First-principles data

As2MgZn2 (#164) was studied in r2SCAN+rVV10, where its volume equals 19 Å³/atom.

Within r2SCAN, AsS36Ti19 (#164) is found to have a volume of 20 Å³/atom.

Within r2SCAN, BaO3 (P-421m) is found to have a volume of 15 Å³/atom.

Cu2NiSr3 (#12) was studied in r2SCAN, where its volume equals 27 Å³/atom.